With RPBE ΔSCF on r2SCAN+rVV10 geometries, we obtain for a surface Ni atom (bonded to 5 Si, and to Ta of the adsorbate; level with the adsorbate-free surface's top heavy atom) beside reacted Ta(NMe2)5 (split into C8H24N4Ta (on Ni and Si) and C2H6N (on Ni and Si)) on clean (010)-oriented NiSi surface (Pnma convention, b shorter than a and c) (surface coverage 0.44 nm⁻²) (remark: its lab check passed, but had no case like this; the thin slab distorts; the surface is metastable, as it has a lower form; its calibration, in a metal, may not carry over; other products may be lower) a Ni 2p3/2 BE (vs. EF, one-point calibration to experiment) of 853.30 eV.
With r2SCAN ΔSCF on r2SCAN+rVV10 geometries, we obtain for a surface Ni atom (bonded to 9 Ni, and to O and C of the adsorbate; 0.1 Å above the adsorbate-free surface's top heavy atom) beside the adsorbed product of the step CoCp(CO)2 → Co(C5H5)(CO)* + CO* on pristine Ni(111) (surface coverage 1.20 nm⁻²) (remark: its lab check passed, but had no case like this; its calibration, in a metal, may not carry over; the product may have lower forms; about the mean of a spin-split line) a Ni 2p3/2 BE (vs. EF, one-point calibration to experiment) of 852.06 eV.
With PBEsol ΔSCF on r2SCAN+rVV10 geometries, we obtain for a Ni atom (in C3NiO3; bonded to 3 C, and to 3 W of the surface) of the adsorbed product of the step Ni(CO)4 → Ni(CO)3* + CO* on bare W(110) (coverage 0.88 per nm²) (remark: its lab check passed, but had no case like this; its calibration, in a metal, may not carry over; the product may have lower forms; less sure for a transition metal in a compound) a Ni 2p3/2 BE (vs. EF, one-point calibration to experiment) of 853.47 eV.